DFT results

According to optB86b-vdW, a single ZrSe2 sheet on a polar monolayer In2S3 substrate of the α-In2Se3 structure type (1x1 on 1x1, misfit strain in the polar layer, its P away from ZrSe2, 6-coordinate side at the interface) (remark: not checked against measurements; rough, as the gap is nearly or fully closed) has an electrostatic potential step (vacuum above minus below) of -1.375 V.